Simulation summary

Calculations on the band of the Si-O stretch of OH bonded to Si (mixed with the motion of the slab's own bonds; the higher in wavenumber of 2 such; 2 modes per cell) at the reacting site before the step O-HfCl3* + MeNH2 → O-HfCl2(NHMe)* + HCl (earlier: HfCl4 binds at O-H and loses Cl as HCl) on α-cristobalite SiO2(101) with 4.9 single silanols per nm² (1.6 nm² cell) with r2SCAN+rVV10 yield an avg. bond length (stretching bonds) of 1.615 angstrom, a Cartesian interatomic force constant along the bond of 28.7 eV/Å² and a contribution of the assigned motion to the band of 70 %.

With rev-vdW-DF2, we obtain for the band of the Si-N stretch of NH2 bonded to Hf and Si (3 modes per cell) at the reacting site before the step N-H* + N-Hf(NH2)3* → (N)2Hf(NH2)2* + NH3 (earlier: HfCl4 binds at N-H and loses Cl as HCl, then NH3 replaces the grafted group's Cl with NH2, releasing HCl (three times)) on β-Si₃N₄(0001) covered with NH₂ (6.0 nm⁻²) and NH (6.0 nm⁻²) (cell area 1.5 nm²) an avg. bond length (stretching bonds) of 1.779 angstrom.